Within DFT-PBEsol, In2AlAs3 (space group C222, no. 21) is found to have a ΔE_f of -0.27 eV per atom.
Au2Ni3Sn2 (space group C2/m, no. 12) (uniaxial [001] strain of -1.5%) was studied in DFT-PBE, where its D(E) averaged from about 0.2 eV below to about 0.2 eV above E_F equals 0.689 states/eV per atom, its total energy per atom referenced to zero strain equals 1.271 meV atom⁻¹ and its σ_uniaxial (tensile > 0) equals -1.404 GPa.
CdZnS2 (space group P3m1, no. 156) (+3% equibiaxial strain in (0001)) was studied in DFT-PBE, where its softest optical mode frequency at q = 0 (negative if unstable) equals 38.14 1/cm.
Cr3Si (space group Pm-3n) (at 4 GPa) was studied in DFT-PBE, where its D(E) averaged from about 0.2 eV below to about 0.2 eV above E_F equals 0.696 states/eV per atom.
Ba2N (space group R-3m, no. 166) was studied in DFT (LDA), where its ΔE_f equals -0.85 eV per atom.
BiMnSe3 (space group C2/m, no. 12) was studied in rev-vdW-DF2, where its highest spin moment of any atom equals 2.792 μB.
AlB5As6 (space group Amm2) (at 2 GPa) was studied in r2SCAN+rVV10, where its calculated E_g equals 0.00 eV.
A two-dimensional crystal of B2PN (under an in-plane biaxial strain of -3%) was studied in DFT-PBEsol, where its ionization potential equals 4.41 eV.
Within PBEsol+D3(BJ), Bi2Te2S (space group R-3m, no. 166) (+2.4% equibiaxial strain in (0001)) is found to have a total energy per atom referenced to zero strain of 7.729 meV atom⁻¹ and an average in-plane stress (σ_xx + σ_yy)/2 (tensile > 0) of 1.710 GPa.
Mn3Fe3SnGe (space group P-6m2, no. 187) was studied in DFT-PBE, where its D(E) averaged from about 0.2 eV below to about 0.2 eV above E_F equals 0.807 states/eV per atom, its spin polarization around the Fermi energy equals 24.81 % and its highest spin moment of any atom equals 1.891 μB.
Within r2SCAN+rVV10, Ge2InSbS5 (space group R3m) is found to have a theoretical density of 4.442 g/cm3, a mean nearest-neighbour (NN) spacing of 2.561 angstrom, a unit cell dimension a of 3.778 angstrom, a lattice parameter c of 49.17 angstrom and a first-shell ⟨d⟩ at the S site of 2.728 angstrom.
Within RPBE, Ta2W3 (space group Fmmm, no. 69) (uniaxially strained by +2% along [100], zero transverse strain) is found to have a calculated E_g of 0.00 eV.
Within PET-OMat-S (machine-learned potential), BiCuSeO (space group P4/nmm, no. 129) (-2% equibiaxial strain in (110)) is found to have a softest optical mode frequency at q = 0 (negative if unstable) of 45.60 1/cm.
Within SevenNet-l3i5 (machine-learned potential), TaV2MoCN3 (space group P3m1) (remark: without LO-TO splitting) is found to have a highest-frequency Γ mode without LO–TO splitting of 723 1/cm.
Within DFT (r2SCAN), PbFCl-type BaFBr is found to have a conduction-band effective mass of 0.52 m₀.
Within rSCAN, LiCrTe2 (space group P-3m1, no. 164) (remark: doubtful: it includes the strain energy of another functional's geometry) is found to have a ΔE_f of -0.73 eV per atom.
HfZrO4 (space group P-4m2, no. 115) (uniaxial [001] strain of -2%) was studied in PW91, where its total energy per atom referenced to zero strain equals 4.188 meV atom⁻¹ and its σ_uniaxial (tensile > 0) equals -6.019 GPa.
Within DFT-PBE, InAuS3 (space group C2/c, no. 15) (+2.4% equibiaxial strain in (100)) is found to have an atomic volume of 23.7 Å^3/atom.
Within DFT (r2SCAN), Ti2CN (space group R-3m, no. 166) is found to have a D(E) averaged from about 0.2 eV below to about 0.2 eV above E_F of 0.325 states/eV per atom and an average v_F of 6.087 10⁵ m/s.
Within PET-OMat-S (machine-learned potential), CoCu3AgCd3 (space group P4mm, no. 99) (remark: not the ground state) is found to have a ΔE_f of 0.15 eV per atom.
Within PBE+D3(BJ), InGaS2 (space group P-6m2, no. 187) is found to have a theoretical density of 4.333 g/cm3, a mean nearest-neighbour (NN) spacing of 2.441 angstrom, a unit cell dimension a of 3.727 angstrom, a lattice parameter c of 15.84 angstrom and a S-site bond length averaged over the 3 nearest neighbours of 2.441 angstrom.
TaCoMo (space group P3m1, no. 156) was studied in DFT-PBE, where its ΔE_f equals 0.16 eV per atom.
CaBi2SnO6 (space group R-3, no. 148) was studied in SCAN (remark: doubtful), where its directional harmonic mean hole mass ⟨1/m_h*⟩⁻¹ equals 3.836 m₀.
Within DFT (LDA), CuSn3O4 (space group P4mm, no. 99) is found to have a ΔE_f of -1.26 eV per atom.